* Ag2TiSe3 [Cmm2]: HSE06+D3 density 6.82 g/cc, energy relative to competing phases 177 meV/atom
* ZrRhSn [P$\bar{6}$2m]: r2SCAN spin polarization P of the electric current (P < 0 for minority spin) 0.0 %
* LiFe$_5$O$_8$ [R$\bar{3}$m]: HSE06 calculated minimum direct energy gap 3.02 eV, density 4.78 g/cc [experiment: Li0.5Fe2.5O4 (P4332): density = 4.75 g/cm³ (ordered structure, x-ray)]
* PbBiS$_2$F [P4/nmm]: vdW-DF3-opt2 atomic volume 23 A^3/atom